Computed values

Within r2SCAN, the tetragonal Bi1 O4 Pa1 (213) surface (space group I4₁/amd, tetragonal) is found to have a γ_surf of 0.7 J m-2. Within r2SCAN+U, Cu(NO3)2 (space group Cmc21) is found to have a bulk modulus B_0 of 21 GPa. Within r2SCAN, the (01-11) surface of LiCuAl (space group P-3m1) is found to have an E_vac − E_F of 3.0 eV. the orthorhombic Co1 Cu2 Ti1 (010) surface (space group Pmmn, orthorhombic) was studied in r2SCAN, where its E_vac − E_F equals 4.8 eV.